First-principles data

| Crystal | Symmetry | Case | Theory | Remark | Result |
|---|---|---|---|---|---|
| Bi₂CaO₄ | C2/m | - | r2SCAN meta-GGA | - | volumetric mass density 7.15 g/cm3; decomposition energy ΔE_d (compound minus competing phases) 27 meV/atom; atomisation energy per atom 4.42 eV/atom |
| MgZnS2 | P-4m2 | interstitial Ag | the study of a defect (r2SCAN, against HSE06's band edges) | - | defect formation energy (DFE) with E_F at the center of the band gap, under defect-favoring growth conditions 1.75 eV; energy to form the interstitial from its elemental reservoir at a mid-gap Fermi level 1.75 eV |
| AlGaNiO₄ | P4₁22 | - | r2SCAN meta-GGA | - | volumetric mass density 5.42 g/cm3; decomposition energy ΔE_d (compound minus competing phases) -28 meV/atom; atomisation energy per atom 5.52 eV/atom |
| Nb₃B₂ | P4/mbm | Pᵢ | r2SCAN meta-GGA | with the framework broken | binding energy (BE) of one additional P atom -1.84 eV |
| CuTi₂N | Cmcm | V_N× | r2SCAN meta-GGA | - | change in total cell magnetization due to one vacancy 0.00 Bohr magnetons |
| delafossite AlCuO₂ | R3̄m | - | an optimally tuned hybrid (PBE-based, with a spin-orbit correction) | - | calculated difference between the minimum direct gap and the fundamental gap with the optimally tuned hybrid functional 0.42 eV |
| RbAsO2 | Pbcm | - | HSE06 hybrid DFT | - | calculated band-gap energy 5.17 eV |
| CaScBi | I4/mmm | no spin | r2SCAN+rVV10 | - | enthalpy of formation -0.80 eV/atom |
| Ga₄Sm₃ | Immm | - | r2SCAN meta-GGA | - | G 49 GPa; Young's modulus 121 GPa |
| Cu₂Sr₅O₈ | I4/mmm | - | r2SCAN meta-GGA | - | G 48 GPa; Young's modulus 125 GPa |
| Bi₂SrNa | P4/mmm | - | r2SCAN+rVV10 | - | calculated band-gap energy 0.00 eV |
| CdCuAgSiSe₄ | I4̄ | - | r2SCAN+rVV10 | - | enthalpy of formation -0.44 eV/atom |
| WInO₄ | P2/c | - | r2SCAN meta-GGA | - | volumetric mass density 7.36 g/cm3; decomposition energy ΔE_d (compound minus competing phases) 38 meV/atom; atomisation energy per atom 5.67 eV/atom |
| NiFe₄ | Fmmm | - | r2SCAN+rVV10 | - | volumetric mass density 8.22 g/cm3; decomposition energy ΔE_d (compound minus competing phases) 36 meV/atom; atomisation energy per atom 4.94 eV/atom; D(E_F) 0.76 per eV per atom |
| GdNaSe₂ | R3̄m | - | HSE06 hybrid DFT | - | calculated band-gap energy 2.71 eV |
| monoclinic double perovskite NbSmSr₂O₆(001) | - | - | r2SCAN meta-GGA | from the mean of two faces 1.3 eV apart; 4f levels left out | ionisation potential from a semi-local functional 5.06 eV; semi-local DFT electron affinity (EA) 1.25 eV |